Simulation summary

CaPTeY (R3m) | r2SCAN | bulk modulus 59 GPa